Computed values

crystal, case, method, remark, "energy of the final state relative to the neutral dangling bond alone, H2 in the gas and an electron at the conduction edge of In0.5Ga0.5As [eV]"
arsenic dangling bond backed by one indium and two gallium atoms in the vicinity of the Al₂O₃/In₀.₅Ga₀.₅As(110) interface, "1.1 Å into the In0.5Ga0.5As from interface 2, the lower (110) face of In0.5Ga0.5As against Al2O3, total charge -1, reaction: As-H + H in a bond of the channel → bare As + H2", HISS, one path at one site in one model; the bonds that change differ from those named; the products have a lower arrangement; not checked against measurements, 0.33